Within r2SCAN molecular dynamics, a recoiling In atom in InP [F-43m] (bonded to 4 P, 144-atom cell at 0 K, kicked along [0.34 0.92 -1], 49° from pointing at a bonded neighbour, on a line that passes 1.0 Å from the In atom 4.0 Å ahead) (remark: not checked against measurements; from the kinematics of one head-on collision with a free atom) is found to have a minimum incident Xe ion energy to transfer the threshold displacement energy (any surviving defect) of 13.8 eV and a minimum electron kinetic energy to reach the recoil threshold for any residual lattice damage of 486 keV.
The vacancy–Si complex (Vac_O–Si_Hf) in HfSiO4 [No. 141] (charge +2, atom: O with 2 Si at 1.66 to 1.76 Å and 1 Hf at 2.32 Å, 4.3 Å from the defect) was studied in PBEsol ΔSCF on r2SCAN geometries (remark: such values missed their lab check), where its ΔBE(O 1s) vs. defect-free bulk equals 1.49 eV.
The reaction Si-O + HCl → Si-Cl + H-O of one molecule with one Si-O bond in La2Si2O7 in the amorphous state (one site chosen for a low-lying TS, bond length 1.6 Å, attacked Si neighbors: 4 O, leaving O neighbors: 1 Si + 2 La, angles to the bond: 95°, 116°) was studied in r2SCAN+rVV10 (remark: this method missed its lab check on reaction energies; a learned potential made the glass; other bonds change too; the search is unsure in glasses with a metal; the molecule falls apart with no barrier; the attacked bond doesn't fully break), where its Gibbs energy of reaction ΔrG (25 °C, all partial pressures 1 bar) equals 0.95 eV, its Gibbs energy of reaction ΔrG (400 °C, all partial pressures 1 bar) equals 1.56 eV and its Gibbs energy of reaction ΔrG (900 °C, all partial pressures 1 bar) equals 2.36 eV.
Fe at an interstitial site (Fe_i) in wurtzite BeO [No. 186] was studied in hybrid DFT (HSE06) (remark: a lower state may be missing; the guest may have taken a host atom's site; this method missed its lab check on levels), where its photoluminescence linewidth at 300 K for recombination of a conduction-band electron with the defect in charge state +2 equals 0.81 eV.
the gas-phase dissociative electron attachment e⁻ + SnH3(OSiMe3) → SnH2(OSiMe3)⁻ + H was studied in CCSD(T)//ωB97X-D3(BJ) (remark: not checked against measurements), where its thermochemical reaction threshold ΔE(0 K) equals 0.78 eV.
Within HSE06 on r2SCAN geometries, an O atom (bonded to 3 Ga; 2.96 Å from the defect) at an O vacancy (charge 0; the missing O was bonded to 3 Ga; nearest metals Ga at 1.4 Å, Ga at 1.6 Å, Ga at 2.8 Å, Ga at 3.2 Å and Ga at 3.4 Å) in amorphous In-Ga oxide (In:Ga = 1:5) (remark: such values missed their lab check; a learned potential made the glass) is found to have a ¹⁷O quadrupole coupling C_Q (eQV_zz/h) of 4.21 MHz.
Within hybrid DFT (HSE06), an O atom (bonded to 1 H at 0.99 Å and 2 Si at 1.79 to 1.80 Å; bonded to the added H; at the Si/SiO2 interface at the channel's upper face) at interstitial H (charge +1; 1.0 Å into the amorphous SiO2 from the Si/SiO2 interface at the channel's upper face) in a stack of ZrO2/SiO2 on Si(001) (remark: one small model of the interface) is found to have a ground-state O partial charge from intrinsic atomic orbitals of -0.73 e.
the gas-phase protolysis Mo(OH)Cl4 + H2O → Mo(OH)2Cl3 + HCl was studied in transition-state theory with Eckart tunneling on r2SCAN-D4//ωB97X-D3(BJ) (remark: the same calculation in ωB97M-V missed its lab check on rates), where its log10 of the bimolecular rate constant in cm³/(molecule·s) at 100 °C (high-pressure limit) equals -14.0, its log10 of the bimolecular rate constant in cm³/(molecule·s) at 200 °C (high-pressure limit) equals -14.0, its log10 of the bimolecular rate constant in cm³/(molecule·s) at 300 °C (high-pressure limit) equals -13.9 and its log10 of the bimolecular rate constant in cm³/(molecule·s) at 400 °C (high-pressure limit) equals -13.8.
Within r2SCAN+rVV10//rev-vdW-DF2, the loss of one F atom from adsorbed SiF4 to the Pt(111) surface, leaving SiF3* and F* (remark: the same calculation in rev-vdW-DF2 missed its lab check) is found to have an activation barrier relative to the adsorbed reactant of 1.00 eV and an Ea,app (from the gas-phase reactant) of 0.67 eV.
The reaction Si-O + NH3 → Si-NH2 + H-O of one molecule with one Si-O bond in Zn2SiO4 in the amorphous state (at a 1.61 Å scissile bond chosen as representative, where the attacked silicon has 4 O ligands and the leaving oxygen binds 1 Si and 2 Zn at 108° and 143° to the bond) was studied in PBE0-D3(BJ) on r2SCAN+rVV10 geometries (remark: not checked against measurements; a learned potential made the glass; other bonds change too; the search is unsure in glasses with a metal), where its reactant complex energy with respect to the isolated molecule and the empty glass equals 0.16 eV.
*N2H4 → *NH2NH + *H on Mo(110) predosed with chlorine to 5.3 atoms nm⁻² (lateral cell area: 1.12 nm²) was studied in RPBE//rev-vdW-DF2 (remark: not checked against measurements; the layer rearranges into a higher form than its reference, and a lower one may exist), where its ΔrE for separately adsorbed species equals -0.83 eV.
The band of the symmetric N-C stretch of CH3 bonded to N (one mode per cell) at the reacting site after the step SiMe3* → SiMe2* + Me* (earlier: SiMe3(NMe2) dissociates at its bond to NMe2) on clean Ru(0001) (A_cell = 1.0 nm²) was studied in rev-vdW-DF2 (remark: not checked against measurements; the product may have lower forms), where its IIR per cell (E ⊥ surface) equals 4.4 km/mol.